## ZnSnSb2 (I-42d)
GGA-PBEsol results
lattice parameter a: 6.296 Å
c-axis lattice parameter: 12.55 Å
observed: a = 6.273, c = 12.546 Å (chalcopyrite, 298 K)

## orthorhombic Al2Ga2P3As (No. 38)
PET-OMat-S (machine-learned potential) results
atomic volume: 21.5 Å³/atom